DFT results

HSEsol run on Cs24Sn7As2Te23 (P1) finished: theoretical band gap with spin-orbit coupling = 1.59 eV, energy above competing phases = 9 meV/atom
r2SCANh run on PbY8Ta3O21 (C2) finished: theoretical band gap with spin-orbit coupling = 1.77 eV, energy above competing phases = 18 meV/atom
r2SCAN run on Bi8Sc7Ir(BO3)16 (R-3) finished: theoretical band gap with spin-orbit coupling = 1.88 eV
HSE06 run on Ca7SnGe12O32 (Cm) finished: theoretical band gap with spin-orbit coupling = 3.61 eV, density = 4.79 g/cm³, energy above competing phases = 56 meV/atom
HSE06 run on Gd12Al12O35 (Pm) finished: theoretical band gap with spin-orbit coupling = 3.12 eV
HSEsol run on Al31Ge2Sb15As16 (P1) finished: theoretical band gap with spin-orbit coupling = 1.18 eV, density = 4.11 g/cm³, energy above competing phases = 38 meV/atom
r2SCANh run on Ga11Al12Ge2As23 (P3m1) finished: theoretical band gap with spin-orbit coupling = 0.76 eV, density = 4.50 g/cm³, energy above competing phases = 37 meV/atom
r2SCAN run on Zn29PdO30 (Cm) finished: theoretical band gap with spin-orbit coupling = 0.38 eV
HSE06 run on Pb3Hf5Si8O32 (P-4m2) finished: theoretical band gap with spin-orbit coupling = 3.15 eV
HSE06 run on Tl9GaTi3O12 (P1) finished: theoretical band gap with spin-orbit coupling = 2.28 eV
HSE06 run on Mg3AsN (Imma) finished: theoretical band gap with spin-orbit coupling = 2.21 eV
HSE06 run on Mg6Pd5HfBr36 (C2) finished: theoretical band gap with spin-orbit coupling = 1.88 eV
HSEsol run on TlIn18Sb5S36 (Pm) finished: theoretical band gap with spin-orbit coupling = 1.15 eV, density = 4.89 g/cm³, energy above competing phases = 50 meV/atom
r2SCANh run on TlCuZn10S12 (P3) finished: theoretical band gap with spin-orbit coupling = 1.74 eV, energy above competing phases = 9 meV/atom
r2SCANh run on In8Ga24BiP31 (P1) finished: theoretical band gap with spin-orbit coupling = 1.97 eV, density = 4.50 g/cm³, energy above competing phases = 30 meV/atom
HSE06 run on Mg17OsS18 (Pmmm) finished: theoretical band gap with spin-orbit coupling = 1.81 eV
HSE06 run on ordered MgIn0.2Al1.8Te4 (I-4) finished: theoretical band gap with spin-orbit coupling = 2.50 eV
r2SCANh run on AuIn15Mo8O48 (Cm) finished: theoretical band gap with spin-orbit coupling = 2.09 eV, density = 6.54 g/cm³
HSE06 run on ordered Y2Mg0.25Cd0.75Se4 (P-4m2) finished: theoretical band gap with spin-orbit coupling = 1.48 eV
HSE06 run on AgMg6GaS8 (Cm) finished: theoretical band gap with spin-orbit coupling = 2.56 eV, density = 2.67 g/cm³, energy above competing phases = 38 meV/atom
B3LYP run on K23In(CN2)12 (Cm) finished: theoretical band gap with spin-orbit coupling = 4.29 eV, density = 2.19 g/cm³
HSE06 run on Hf7Zr8WO32 (I-42m) finished: theoretical band gap with spin-orbit coupling = 2.81 eV
HSE06+D3 run on Mg7Ga8GeSe12S8 (P3m1) finished: theoretical band gap with spin-orbit coupling = 0.89 eV, density = 4.34 g/cm³, energy above competing phases = 26 meV/atom
HSE06 run on Cs8(NO2)(N3)7 (Pmm2) finished: theoretical band gap with spin-orbit coupling = 4.33 eV